Computed values

Within rev-vdW-DF2, WO<sub>2</sub>Cl<sub>2</sub>* → WO<sub>2</sub>Cl* + Cl* on W-precovered, Si-terminated tetragonal WSi<sub>2</sub>(112) (18.5 W/nm²) (slab area 1.24 × 10⁻¹⁴ cm² per cell) (remark: this method missed its lab check on clean surfaces' barriers; the surface itself rearranges; the layer is metastable; the clean surface's value is doubtful) is found to have a ΔE<sub>a</sub>,app (covered − clean), with gas-phase reference states of -5.23 eV.
An O atom (bonded to 3 Ga; 3.27 Å from the defect) at an O vacancy holding one H (charge -1; as H on metal; the missing O was bonded to 2 Ga and 2 Zn; nearest metals Zn at 1.6 Å, Ga at 1.8 Å, Ga at 2.1 Å, Zn at 2.2 Å and Ga at 3.2 Å) in amorphous Ga-Zn-O with Ga:Zn = 5:1 was studied in LAK on r²SCAN geometries (remark: such values missed their lab check; a learned potential made the glass; metals trap two of the electrons), where its ¹⁷O NMR quadrupolar coupling parameter C_Q equals -5.19 MHz.
An O atom (bonded to H and S) of intact adsorbed MeSO3H on pristine W(110) (adsorbed at a surface density of 0.88 × 10¹⁴ per cm²) was studied in r²SCAN ΔSCF on r²SCAN+rVV10 geometries (remark: its lab check passed, but had no case like this; at best metastable, as a reacted form is lower), where its BE(O 1s) relative to the Fermi edge with single-line experimental calibration equals 533.21 eV.
SiHI<sub>2</sub> on Si-terminated Mo<sub>3</sub>Si(110) with 8.9 preadsorbed Si atoms per nm² (slab area 1.35 × 10⁻¹⁴ cm² per cell) was studied in RPBE//rev-vdW-DF2 (remark: the same calculation in rev-vdW-DF2 missed its lab check on clean surfaces; an adsorbed state may be short-lived), where its formation energy referenced to gas-phase HI, SiH<sub>4</sub> and H<sub>2</sub> equals -1.16 eV and its E<sub>ads</sub> − E<sub>ads</sub>(clean surface), positive if weaker equals 0.95 eV.
the transition state of the gas-phase protolysis Pt(CH3)(cod)I + HI → Pt(cod)I2 + CH4 (singlet path; cod: 1,5-cyclooctadiene) was studied in ωB97X-D3(BJ), where its bond-forming H···C distance equals 1.44 Å and its MBO of the forming H–C bond equals 0.34.
Within harmonic transition-state theory on r²SCAN+rVV10//rev-vdW-DF2, RhCl(CO)<sub>2</sub>* → Rh(CO)<sub>2</sub>* + Cl* on Rh(211) precovered with 7.5 O/nm² (slab area 1.07 × 10⁻¹⁴ cm² per cell) (remark: the same calculation in rev-vdW-DF2 missed its lab check on clean surfaces' barriers; the layer rearranges into a higher form than its reference, and a lower one may exist; the barrier may be too high, as the path starts above the reactants' lowest state; the slab's lower magnetic state isn't used; may be too fast, as any rise to the separated fragments isn't counted) is found to have a base-10 logarithm of the forward reaction rate constant in s⁻¹ at 200 °C of 10.6, a base-10 logarithm of the forward reaction rate constant in s⁻¹ at 300 °C of 11.2 and a base-10 logarithm of the forward reaction rate constant in s⁻¹ at 400 °C of 11.5.
Within HSE06-D3(BJ)//r²SCAN+rVV10, the etch step (*Ge)GeF3 → *GeF + GeF2(g) (GeF2 leaving) on H/Ge(111) at a coverage of one H on every top-layer Ge atom (simulation box with 1.25 nm² in-plane area) (remark: r2SCAN+rVV10 missed its lab check on desorption) is found to have an energy change on reaction to the separated products of 1.28 eV.
Within hybrid DFT (HSE06), a B<sub>Ga</sub>-Li<sub>Ga</sub> pair in hexagonal gallium mononitride (charge -1, spin 1/2, about C1 symmetry, nucleus: N with 1 B at 1.65 Å and 3 Ga at 2.00 to 2.01 Å, 2.51 Å from the atom with the most spin) is found to have a p-projected spin magnetization within the atom's PAW sphere of 0.054 electrons.
SiGe (F-43m) with V on 3.12% of the Ge sites (7.3×10²⁰ cm⁻³) (ordered alloy, periodic array of neutral dopants, at the undoped r2SCAN lattice, no spin-orbit coupling) was studied in HSE06 on r²SCAN geometries (remark: not checked against measurements), where its rigid-band E<sub>V</sub> − E<sub>F</sub> of the undoped host at the same hole density equals 0.291 eV and its DOS at the Fermi level in the rigid-band approximation (undoped host, same hole density) equals 4e+21 per eV per cm³.
An ordered monolayer of the phosphonic acid C11H25O4P (R-PO(OH)2 → RPO3H* + H*, R = 11-hydroxyundecyl, H* on a surface anion) on clean rutile TiO<sub>2</sub> (110) surface was studied in BEEF-vdW on rev-vdW-DF2 geometries (remark: this kind of calculation missed its lab check; sensitive to the slab's thickness; at one density or more, not every molecule is bonded to the surface; at one density or more, protons moved, so the layer isn't quite the equation's product), where its molecular areal density of lowest energy per molecule (candidates 2.61, 3.49 and 5.23) equals 2.61 molecules/nm².
Ge on Ga's site with added H near the interface of Al2O3 on cation-terminated In0.5Ga0.5As(001) (3.6 Å into the In0.5Ga0.5As from interface 1, the upper cation-terminated (001) face of In0.5Ga0.5As against Al2O3) was studied in hybrid DFT (HSE06) (remark: one site in one model; the passivant doesn't stay bonded at the defect; includes a wider rearrangement of the stack; not checked against measurements), where its binding energy of H in the p-type limit (E<sub>F</sub> at the In<sub>0.5</sub>Ga<sub>0.5</sub>As VBM, free-atom reference, positive if bound) equals 1.88 eV, its BE w.r.t. free H atom (positive = bound, midgap E<sub>F</sub> in In<sub>0.5</sub>Ga<sub>0.5</sub>As) equals 1.62 eV and its energy cost of removing the bound H as a free atom with E<sub>F</sub> at the conduction band edge of In<sub>0.5</sub>Ga<sub>0.5</sub>As equals 1.36 eV.
Ti_2/β-Si<sub>3</sub>N<sub>4</sub>(10-10), NH<sub>2</sub> density 4.5 nm⁻², NH density 4.5 nm⁻² (no chemical reaction with the support) was studied in HSE06+D3(BJ)//r²SCAN+rVV10 (remark: the same calculation in r2SCAN+rVV10 missed its lab check; may include a change of the surface itself; rests on an intact structure that is metastable against reacting with the surface; the flat form isn't level), where its energy of the non-flat (heaped or upright) geometry referenced to the flat-lying geometry equals -0.23 eV.
the surface reaction CHC(ads) + O(ads) → C2(ads) + OH(ads) on Ir(100) was studied in RPBE//rev-vdW-DF2, where its ΔE‡ from the separately adsorbed reactants equals 1.28 eV.
Within PBEsol ΔSCF on r²SCAN+rVV10 geometries, a C atom (in C6H18ClInSbSi2; bonded to 3 H and Si; one of 6 alike) of the adsorbed product of the step O-InCl2* + Sb(SiMe3)3 → O-InCl(Sb(SiMe3)2)* + SiMe3Cl (earlier: InCl3 monomer binds at O-H and loses Cl as HCl) on silanol-terminated SiO<sub>2</sub> (α-cristobalite, (101) face) with 4.9 single ≡Si–OH sites per nm² (adsorbed at a surface density of 0.61 × 10¹⁴ per cm²) (remark: its lab check passed, but had no case like this; the product may have lower forms; less sure, as electrons probably drifted into a level that the hole pulls down) is found to have a C 1s binding energy (referenced to the vacuum level of the adsorbate-free surface, calibrated to one measured line) of 289.81 eV.
gaseous Mo(iPrCp)2 (name: bis(isopropylcyclopentadienyl)molybdenum) was studied in binary-encounter-Bethe (BEB) theory on G0W0 levels//ωB97X-D3(BJ) (remark: not checked against measurements), where its electron-impact ionisation rate coefficient for Maxwellian electrons at kT = 2 eV equals 4e-15 m³/s, its electron-impact ionisation rate coefficient for Maxwellian electrons at kT = 3 eV equals 2e-14 m³/s, its electron-impact ionisation rate coefficient for Maxwellian electrons at kT = 5 eV equals 9.3e-14 m³/s and its electron-impact ionisation rate coefficient for Maxwellian electrons at kT = 10 eV equals 4e-13 m³/s.
An O atom (bonded to 4 In; 3.25 Å from the defect) at an O vacancy holding two H (charge 0; as two H on metals; the missing O was bonded to 3 In; nearest metals In at 2.1 Å, In at 2.2 Å, In at 2.2 Å, In at 3.0 Å and In at 3.4 Å) in amorphous In-Ga-Zn-O (In:Ga:Zn = 4:1:1) was studied in LAK on r²SCAN geometries (remark: such values missed their lab check; a learned potential made the glass), where its ¹⁷O NMR quadrupolar coupling parameter C_Q equals -2.92 MHz.
Within rev-vdW-DF2, monolayer ZrS2 on a polar monolayer of CuBiP2S6 (√3×√3 on 1×1 cells, rotated by 30°, the polar layer strained to fit, the polar layer's dipole towards ZrS2, which lies on its side with the Cu) (remark: not checked against measurements) is found to have an E<sub>VBM</sub>(ZrS<sub>2</sub>) − E<sub>VBM</sub>(polar layer) of -0.459 eV, a vacuum-aligned VBM of ZrS<sub>2</sub> (vacuum taken below the polar layer) of -6.869 eV and an E<sub>C</sub> of ZrS<sub>2</sub> relative to E<sub>vac</sub> on the polar-layer side of the stack of -5.752 eV.
Within DFT (r2SCAN), a Zn atom (bonded to 4 O; 3.52 Å from the defect) at interstitial H (charge -1; as H on metal; nearest metals Ga at 1.5 Å, Ga at 2.6 Å, Zn at 2.9 Å, Zn at 3.0 Å and Ga at 3.1 Å) in amorphous Ga-Zn oxide (Ga:Zn = 1:2) (remark: not checked against measurements; a learned potential made the glass; usually not the lowest form at this charge; includes a lasting rearrangement of the glass; without the cell's charged background, about 0.2 eV higher per unit of positive charge; with the core hole its sign may differ) is found to have an initial-state Zn 1s core-level binding energy shift relative to the Zn average in the defect-free film of -0.03 eV and a defect-induced initial-state shift in the Zn 1s binding energy of the same atom of -0.05 eV.
Within rev-vdW-DF2, interstitial O in the subsurface of Al-terminated NiAl(100) (oxygen overlayer of 4.5 atoms/nm² (3 per cell), most loosely bound atom at its most stable interstitial site within a depth of 2.15 Å, others left adsorbed) (remark: the layer reconstructs the surface, and other reconstructions may be lower; a host atom moved far off its site) is found to have a largest atomic displacement in the host lattice caused by all the cell's oxygen atoms together of 2.07 Å and an elastic energy stored in the cell's host lattice by all its oxygen atoms of 1.72 eV.
Within ωB97M-V/C-PCM//B3LYP-D4, the aqueous cleavage of the Si-N bond of Si(NH2)2(OH)-NHSiH3 (a cluster model of silicon nitride) by HF2⁻ (2 further explicit waters, etchant at 1 mol/L, associative path) (remark: this method missed its lab check; the change with temperature is unreliable; probably overstates the barrier, as another protonated group would leave first; ωB97M-V's Si-N barriers are far below those from measured etch rates) is found to have a lg(k/s⁻¹) per bond from Eyring theory at 80 °C and c(etchant) = 1 mol/L of 2.9.
the gas-phase ion-pair formation e⁻ + SnMe2(NMe2) → SnMe(NMe2)⁺ + CH3⁻ + e⁻ was studied in CCSD(T)//ωB97X-D3(BJ) (remark: not checked against measurements), where its 0 K thermochemical threshold energy equals 8.74 eV.
Within transition-state theory on r²SCAN+rVV10, a single Mo adatom on the Al(111) surface alloy with 25 at.% Ru in the outermost layer (remark: not checked against measurements; the adatom is metastable, as it's lower once it enters or rearranges the surface; a lower route may have been missed; the adatom is partly embedded, or the surface buckles under it; functionals disagree on its spin; the added element's arrangement is assumed; the prefactor is assumed, and may be tenfold off) is found to have a surface exchange rate per path for the adatom at 25 °C of 31 s⁻¹, a surface exchange rate per path for the adatom at 100 °C of 6200 s⁻¹, a surface exchange rate per path for the adatom at 250 °C of 2.6e+06 s⁻¹ and a surface exchange rate per path for the adatom at 400 °C of 7.3e+07 s⁻¹.
A S<sub>O</sub> center in alpha-quartz germanium(IV) oxide (μ<sub>tot</sub>(q = +2) = 0 μB, μ<sub>tot</sub>(q = +1) = 1 μB, q = +2 in a metastable atomic configuration) was studied in HISS (remark: the same atoms are lower as another defect; a lower electronic state was found; such values missed their lab check), where its relaxation energy in charge state +2, from the equilibrium geometry of charge state +1 equals 2.97 eV and its relaxation energy in charge state +1, from the equilibrium geometry of charge state +2 equals 3.52 eV.
the reaction of F⁻ and NH<sub>4</sub>⁺ with GeH(OH)<sub>2</sub>-GeH<sub>3</sub> in water breaking the Ge-Ge bond (cluster model of Ge) (reactants plus 3 explicit H2O, preformed etchant complex conc. 1 M, associative mechanism, alt. to lowest path found) was studied in PBE0-D3(BJ)/SMD//B3LYP-D4 (remark: this method missed its lab check; ωB97M-V's barriers for Ge and SiGe are far above those from measured etch rates), where its activation free energy at 25 °C (largest rise from the reactants or any earlier minimum) equals 119.4 kJ mol⁻¹.